Computed values

| compound | space group | case | observed | method | remark | bulk modulus [GPa] |
|---|---|---|---|---|---|---|
| Pd₂Al | C2/m, monoclinic | - | - | GGA-PBEsol | - | 180 |
| Ag₂ClI | P3m1, trigonal | - | - | PET-OMAD-S (machine-learned potential) | - | 33 |
| Ni₂W₂Si₃Ge | P4mm, tetragonal | - | - | MACE-MPA-0 (machine-learned potential) | doubtful: the cell is unstable against strain in DFT | 202 |
| SrLaAsSe | C2 | - | - | PET-MAD-S 1.6+D3(BJ) (machine-learned potential) | - | 52 |
| K₂NaZnF₆ | I4/m, tetragonal | - | - | PET-MAD-S 1.6 (machine-learned potential) | doubtful | 49 |
| Cu₂SnSiP₄ | I4̄, tetragonal | - | - | PET-OMAD-S (machine-learned potential) | - | 89 |
| Ag₂LiSbS₄ | I4̄2m, tetragonal | - | - | GGA-PBEsol | - | 45 |
| NaLiZnS₂ | Cm, monoclinic | on the lattice of NaLiMnS2 | - | GGA-PBEsol | - | 42 |
| cadmium aluminate | R3m, rhombohedral | - | - | GGA-PBEsol | doubtful: the cell is unstable against strain in DFT | 181 |
| La₄BiAs₂Te | Imma, orthorhombic | - | - | PET-OMat-S (machine-learned potential) | - | 57 |
| Ga₂BiSbO₈ | Immm, orthorhombic | on the lattice of In2BiSbO8 | - | r²SCAN | - | 81 |
| Sc₂FeAl₄Sn₂ | I4/mmm, tetragonal | - | - | GGA-PBEsol | - | 90 |
| Ti₃Cu₄SiGe | P6̄, hexagonal | - | - | PET-OMAD-S (machine-learned potential) | - | 144 |
| Ti₃Co₄Ag | R3̄m, rhombohedral | on the lattice of Ti3Co4Cu | - | GGA-PBEsol | - | 246 |
| Ba₃Ga₃Si₂SbO₁₄ | P321, trigonal | - | - | MACE-MPA-0+D3(BJ) (machine-learned potential) | - | 96 |
| Cs₂YbBrCl₃ | Cmcm, orthorhombic | - | - | GGA-PBEsol | - | 21 |
| Pb₃Cd₂Sn₃S₈ | Cm, monoclinic | - | - | PET-OMAD-S (machine-learned potential) | - | 61 |
| Pt₄Cu₃AgAs₈ | P3̄m1, trigonal | - | - | MACE-MPA-0 (machine-learned potential) | - | 99 |
| Pt₂Cu₃ | I4/mmm, tetragonal | - | - | r²SCAN | - | 202 |
| Pd2Ge3 | P63/mmc | - | - | PET-OMat-S (machine-learned potential) | - | 96 |
| LuBiSi2O7 | C2 | - | - | MACE-MPA-0 (machine-learned potential) | - | 125 |
| fluorite-type cobalt disilicide | Fm3̄m, cubic | - | CoSi2 (Fm-3m): bulk modulus = 158 GPa (298 K, 660 A film on Si(100), from fitted C11 and C12, Brillouin scattering) | r²SCAN | - | 199 |
| Ni₂Cu₇ | P3̄1m, trigonal | - | - | r²SCAN | - | 179 |
| PbPtO₄ | P2/m, monoclinic | - | - | WC | - | 127 |
| K₂Li₂HfSe₄ | C2/m, monoclinic | - | - | r²SCAN | - | 34 |
| Zr₂CdAl | P4/mmm, tetragonal | - | - | SOGGA | - | 104 |
| Y₂SnC | P6₃/mmc, hexagonal | - | - | GGA-PBEsol | - | 84 |
| HfTi₂PdNi₃As₄ | Pm, monoclinic | - | - | r²SCAN | - | 147 |
| TaCoSi | Pnma | - | - | PET-OMat-S (machine-learned potential) | - | 223 |
| LiNbO3-type TiNiO₃ | - | - | - | GGA-PBEsol | not the ground state | 208 |
| Rh₃Zn₂In | P4/mmm, tetragonal | - | - | SevenNet-0 (machine-learned potential) | - | 169 |
| Mn5C3 | I4/mcm | - | - | r²SCAN | doubtful: a missing or small moment may come from starting with too little spin, or none | 366 |